- MoN in Pnma, H trapped at a vacancy of N, H next to 6 Mo: r²SCAN closest H-Mo contact 2.16 Å, off-center displacement of H from the vacancy at the nearest ideal N site 0.03 Å
- hexagonal CMo in P-6m2, H bound to the C vacancy, H adjacent to 6 Mo and 8 C: r²SCAN closest H-Mo contact 2.23 Å, closest H-C contact 2.81 Å, off-center displacement of H from the vacancy at the nearest ideal C site 0.00 Å
- cubic Mo in Im-3m, H–vacancy complex, nearest neighbors of H: 5 Mo: r²SCAN closest H-Mo contact 1.88 Å, off-center displacement of H from the vacancy at the nearest ideal Mo site 1.26 Å
- orthorhombic CMo₂ in Pbcn, H bound to the C vacancy, nearest neighbors of H: 6 Mo: r²SCAN closest H-Mo contact 2.05 Å, off-center displacement of H from the vacancy at the nearest ideal C site 0.02 Å